Zr3PdPt2ZnGa2 in Amm2 by r2SCAN meta-GGA -> ħω_p (intraband, unscreened) 3.28 eV, lowest unscreened intraband plasma energy over electric-field directions 1.07 eV, lowest plasmon frequency 15.14 eV, solar absorptance αs (opaque) 45 %, VLT (10 nm film) 17 %, bandwidth of hyperbolic dispersion 0.53 eV
tin selenide Sn5Se6 in C2/m by r2SCAN+rVV10 -> B/G 2.09, longitudinal wave velocity 3.53 km/s, shear wave velocity 1.91 km/s, average sound velocity 2.13 km/s, Debye characteristic temperature 211 K, minimum lattice thermal conductivity 0.45 W m⁻¹ K⁻¹
Sr2Rh4Sn3Bi intermetallic in P-4m2 by r2SCAN meta-GGA -> minimum rhodium–tin bond distance d_min 2.62 Å, minimum rhodium–bismuth bond distance d_min 2.70 Å, minimum strontium–rhodium bond distance d_min 3.47 Å
C12H16BrNO3 in P-1 by r2SCAN+rVV10 -> electron effective mass m* 5.70 m₀